{"formula": "(0001)-oriented β-Si3N4 with surface concentrations of 6.0 × 10¹⁴ NH2/cm² and 6.0 × 10¹⁴ NH/cm²", "case": "Cl atom (in Cl3H5HfN3Ti; bonded to Ti; accepting 2 H bonds from N) of the adsorbed product of the step Hf-N-H* + TiCl4 → Hf-N-TiCl3* + HCl (earlier: HfCl4 binds at N-H and loses Cl as HCl, then NH3 replaces the grafted group's Cl with NH2, releasing HCl (three times)), adsorption density 0.67 nm⁻²", "xc": "r²SCAN ΔSCF on r²SCAN+rVV10 geometries", "remark": "not checked against measurements; the product may have lower forms", "Cl 2p3/2 core-electron binding energy shift (ΔCEBE) relative to Cl bound to Ti in an isolated TiCl4 molecule [eV]": -4.76, "initial-state contribution to the chlorine 2p3/2 chemical shift from chlorine bonded to titanium in TiCl4 vapour [eV]": -3.80, "final-state contribution to the Cl 2p3/2 core-level shift relative to Cl bonded to Ti in gas-phase TiCl4 [eV]": -0.96}
{"formula": "otherwise H-terminated Ge(001)-(2×1)", "case": "reaction SiHCl3(g) → SiHCl2* + Cl* (dissociative adsorption; SiHCl2 goes to the Ge atom and Cl to the B atom) at the two atoms of one dimer (bare Ge and bare B), 2.56 nm² simulation cell", "xc": "rev-vdW-DF2//r²SCAN+rVV10", "remark": "not checked against measurements; its electronic state is in doubt", "ΔE_rxn from the separated reactants to the product [eV]": -1.39}
{"formula": "hydroxylated α-Al2O3(0001) (15.3 bridging OH nm⁻²)", "case": "reaction O-SiH2(NEt2)* + H2O → O-SiH2(OH)* + HNEt2 (co-reactant's ligand exchange; following O-H* + SiH2(NEt2)2 → O-SiH2(NEt2)* + HNEt2; the grafted Si is bonded to one O of the surface), computational cell spanning 1.37 nm^2", "xc": "r²SCAN+rVV10", "new Si-O bond length in the product [Å]": 1.65}
{"formula": "cubic Y2O3", "sg": "Ia-3", "case": "Hf on Y's site next to interstitial O, charge 0, spin 1/2, on the Y site with 6 O at a mean 2.28 Å, about C1 symmetry, nucleus: Y with 7 O at 2.24 to 2.49 Å, 2.29 Å from the atom with the most spin", "xc": "PBEsol on HSE06 geometries", "remark": "this charge is never the stable one; the isotropic part lacks core polarization", "⁸⁹Y isotropic hyperfine coupling constant [MHz]": 4.11, "⁸⁹Y uniaxial hyperfine constant (A∥ − a_iso)/2 [MHz]": -0.74}
{"formula": "a-InZnO (In:Zn = 1:2)", "case": "O atom (bonded to 1 In and 3 Zn; 3.78 Å from the defect) at an O vacancy (charge +2; the missing O was bonded to 4 Zn; nearest metals Zn at 2.0 Å, Zn at 2.1 Å, Zn at 2.3 Å, Zn at 2.5 Å and Zn at 3.5 Å)", "xc": "HSE06 on r²SCAN geometries", "remark": "such values missed their lab check; a learned potential made the glass; includes a lasting rearrangement of the glass", "¹⁷O QCC (C_Q) [MHz]": -3.20}
{"formula": "regular Si-O bond near the interface of SiO2-covered polar 4H-SiC faces (model 3)", "case": "0.2 Å into the amorphous SiO2 from interface 1, the Si face, (0001), of 4H-SiC against SiO2, total charge 0, reaction: Si-O + H2O → Si-OH + H-O", "xc": "HISS", "remark": "one path at one site in one model; an end point may not be fully relaxed; not checked against measurements", "ΔEIS vs. neutral site + H2O(g) [eV]": -0.07, "final-state energy relative to the isolated neutral site and gas-phase H2O [eV]": -0.30}
{"formula": "structurally distorted (100)-oriented cubic TaN with a bare surface", "case": "surface Ta atom (bonded to 5 N and H, and to C of the adsorbate; 0.7 Å below the adsorbate-free surface's top heavy atom) beside intact adsorbed Pt(MeCp)Me3, adsorption density 0.65 nm⁻²", "xc": "RPBE ΔSCF on r²SCAN+rVV10 geometries", "remark": "its lab check passed, but had no case like this; the thin slab distorts; the surface is metastable, as it has a lower form; partly dissociated, with a bond stretched by over 18%; the slab is probably too thin, so it may be 0.4 eV off", "XPS chemical shift of Ta 4f7/2 from the substrate component [eV]": -0.02}
{"formula": "2H-aluminum nitride", "case": "beryllium–vacancy complex (BeAl–VN), charge 0, atom: Be with 3 N at 1.71 Å, part of the defect", "xc": "HSE06 ΔSCF on r²SCAN geometries", "remark": "such values missed their lab check, which had only other elements", "Be 1s core-level binding energy shift relative to substitutional Be on the Al site in charge state -1 [eV]": 0.72}
{"formula": "the product complex of the gas-phase protolysis SiF(OCH3)3 + CH3OH → Si(OCH3)4 + HF", "case": "singlet", "xc": "ωB97X-D3(BJ)", "relative entropy at 298 K and 1 bar (vs. separated reactants) [J/(mol K)]": -138.7, "Hirshfeld partial charge summed over the first reactant's atoms [e]": -0.09}
{"formula": "TaI4–I bond-breaking step TaI5* → TaI4* + I* on Si-terminated TaSi2(10-12) with 3.9 N(CH3)2 nm⁻² preadsorbed", "case": "periodic surface cell of 1.53 square nanometres", "xc": "harmonic transition-state theory on r²SCAN+rVV10//rev-vdW-DF2", "remark": "the same calculation in rev-vdW-DF2 missed its lab check on clean surfaces' barriers; the surface itself rearranges; may be too fast, as any rise to the separated fragments isn't counted", "log10 of the reactive sticking probability at 300 °C, assuming no blocking by the layer": -0.1}
{"formula": "*SiH3OCH3 decomposition to *CH3O + *SiH3 over the Si-terminated (021) facet of ZrSi2 (lattice constants c < a < b)", "xc": "rev-vdW-DF2", "breaking O-Si bond distance at the TS [Å]": 2.45, "absolute value of the transition-state imaginary frequency, frozen slab [1/cm]": 200, "transition-state net Bader charge of the adsorbate [e]": -1.09, "zero-point energy correction to the forward activation energy [eV]": -0.05}
{"formula": "bare (001) surface of C54-TiSi2", "case": "surface Si atom (bonded to 4 Ti and Si, and to Ti of the adsorbate; level with the adsorbate-free surface's top heavy atom; one of 2 alike) beside intact adsorbed Ti(OiPr)4, adsorption density 0.64 nm⁻²", "xc": "PBEsol ΔSCF on r²SCAN+rVV10 geometries", "remark": "its lab check passed, but had no case like this; the thin slab distorts; the surface is metastable, as it has a lower form", "Si 2p3/2 core-level binding energy (CLBE, Fermi-level reference, aligned to one measured peak) [eV]": 99.13, "XPS chemical shift of Si 2p3/2 from the substrate component [eV]": -0.03}
{"formula": "Li-Y co-doped wurtzite ZnO with 8.33% Li and 8.33% Y on the cation sites", "case": "stress-free, single Zn40Li4Y4O48 special quasirandom structure, collective polarization reversal through the hexagonal-BN-like intermediate", "xc": "r2SCAN meta-GGA", "remark": "the same calculation in r2SCAN+rVV10 missed its lab check; real films switch at far lower fields", "Ec,int from the path's maximum slope, forward direction [MV/cm]": 11.7, "intrinsic coercive field for backward switching, from the steepest slope of the energy path [MV/cm]": 12.0}
{"formula": "reaction MoCp2Cl2* → MoCp2Cl* + Cl* on Mo(110) precovered with 11.4 O per nm²", "case": "periodic surface cell of 1.75 square nanometres", "xc": "harmonic transition-state theory on optB88-vdW//rev-vdW-DF2", "remark": "the same calculation in rev-vdW-DF2 missed its lab check on clean surfaces' barriers; the layer has a lower arrangement that the search missed; the barrier may be far too high, as the path may not begin at the reactant's lowest pose; the layer rearranges into a higher form than its reference, and a lower one may exist; no saddle was found on the path; may be too fast, as any rise to the separated fragments isn't counted", "log10 of the forward rate constant in s⁻¹ at 200 °C": 7.2, "log10 of the forward rate constant in s⁻¹ at 300 °C": 8.4, "log10 of the forward rate constant in s⁻¹ at 400 °C": 9.3}
{"formula": "α-cristobalite SiO2(101) surface with 4.9 single silanol groups per nm²", "case": "band of the O-H stretch of OH bonded to Si (one mode per cell) at the reacting site after the step Zr-O-H* + HfCl4 → Zr-O-HfCl3* + HCl (earlier: ZrCl4 binds at O-H and loses Cl as HCl, then H2O replaces the grafted group's Cl with OH, releasing HCl (three times)), slab model with a cell area of 1.6 nm²", "xc": "GGA-PBEsol", "remark": "not checked against measurements; the product may have lower forms; rough, from few k-points", "in-plane IR intensity per cell (x + y) [km/mol]": 320}
{"formula": "bixbyite indium(III) oxide", "sg": "#206", "case": "germanium–magnesium complex (GeIn–MgIn), charge +1, spin 1/2, on the In site with 6 O at a mean 2.18 Å and the In site with 6 O at a mean 2.19 Å, about C1 symmetry, nucleus: In with 5 O at 2.09 to 2.19 Å, 2.6 Å from the atom with the most spin", "xc": "HSE06 hybrid DFT", "remark": "a lower, rearranged state exists; the isotropic part lacks core polarization", "principal ¹¹⁵In hyperfine coupling constant of smallest magnitude [MHz]": -185, "¹¹⁵In A-tensor principal component (middle in magnitude) [MHz]": -188, "principal ¹¹⁵In hyperfine coupling constant of largest magnitude [MHz]": -190}